First-principles data

Q: What does BLYP give for Re substituting for Fe in LiLa2FeO6 (R-3) (1 in 4) (remark: not the ground state)?
A: The cell spin magnetic moment is 7 μB and the max. atomic spin moment ms is 1.954 μB.

Q: What does r2SCAN give for a (112̄0) slab of Ba1 Cu1 Si1 (P6̄m2) (10.3-Å-thick slab)?
A: The specific surface energy is 0.78 J m⁻².

Task: estimate the revTPSS result for Hf_Sn (q = 0) in Hf1 S8 Sn2 Zr1 (C2/m) (relative to the pure elements, supercell of 24 atoms) (remark: doubtful: it includes the strain energy of another functional's geometry).
Answer: energy of formation -3.60 eV

Q: What does PBEsol give for Al1 Ga2 Hf1 Ni1 Ru2 Ti2 (Amm2)?
A: The formation enthalpy is -0.58 eV per atom.

Task: estimate the HSE06 result for Co_Cu (site 1 of 2) in tetragonal Cu₃AsS₄ (substitution level 1/15) (remark: doubtful: it includes the strain energy of another functional's geometry).
Answer: substitutional energy 2.10 eV

Task: estimate the r2SCAN result for In2Ga3As4Sb (I-4m2).
Answer: unit cell dimension a 4.190 Å, c-axis lattice parameter 29.79 Å, D_calc 5.462 g/cm^3, average nearest-neighbour interatomic distance 2.547 Å and minimum interatomic distance 2.492 Å

Q: What does HSE06 give for Hᵢ (q = 0) in B2 Mg2 Ni1 Rh5 (P4/mbm) (relative to the pure elements, supercell of 40 atoms) (remark: doubtful: it includes the strain energy of another functional's geometry)?
A: The energy of formation is -0.18 eV.

Q: What does HSE06 give for a (100) slab of Mg1 O2 Sn1 (Ama2) (14.5-Å-thick slab)?
A: The average nearest-neighbour interatomic distance is 2.001 Å, the film thickness measured between the outermost atomic centers is 12.32 Å and the minimum interatomic distance is 1.929 Å.

Q: What does PBEsol give for the (110) surface of CaYCu2Ga4 (Amm2) (3.6 Å film)?
A: The D(E) averaged from about 0.2 eV below to about 0.2 eV above EF is 0.571 states/eV per atom.

Task: estimate the DD-r2SCANH result for Sn substituting for Ga in CoGaB2O6 (R-3) (1 in 4).
Answer: calculated occupied-unoccupied gap 1.047 eV

Q: What does GAM give for the (11-20) surface of RhTeS2 (R-3m) (5.3 Å film) (remark: doubtful: it includes the strain energy of another functional's geometry)?
A: The specific surface energy is 0.43 J m⁻².

Q: What does HSE06 give for Nᵢ (q = 0) in Hf1 K2 O6 Ta1 (Fm3̄m) (relative to the pure elements, supercell of 40 atoms) (remark: doubtful: it includes the strain energy of another functional's geometry)?
A: The energy of formation is -1.02 eV.

Task: estimate the r2SCAN+SOC result for BaPd5Ga2 (Immm).
Answer: D(E) averaged from about 0.4 eV below to about 0.4 eV above EF 0.300 states/eV per atom

Task: estimate the PBEsol result for a (112̄0) slab of Fe1 La1 Si2 (R3̄m) (7.8-Å-thick slab) (remark: doubtful).
Answer: specific surface energy 1.57 J m⁻²

Q: What does N12 give for Va_Ge (q = 0) in Al3 Ge2 La1 (P6₃/mmc) (48-atom host supercell)?
A: The D(E) averaged from about 0.4 eV below to about 0.4 eV above EF is 0.472 states/eV per atom.

Task: estimate the DD-r2SCANH result for Baᵢ (q = 0) in Ba2 Cd1 F2 Se2 (P4̄m2) (28-atom host supercell) (remark: doubtful).
Answer: calculated maximum bandgap in the neighbourhood of the Fermi energy 2.198 eV